At the HSE06 level, thallium borohydride (space group Imm2) shows a calculated band gap of 4.5 eV.

At the HSE06 level, CaNiSn (space group P2_1/c) shows a calculated band gap of 0.0 eV.

At the r²SCAN level, Zr2Pt9Zn (space group P4/mmm) shows a calculated band gap of 0.0 eV.

At the HSE06 level, Sr2IrAgC (space group P4/mmm) shows a calculated band gap of 0.0 eV.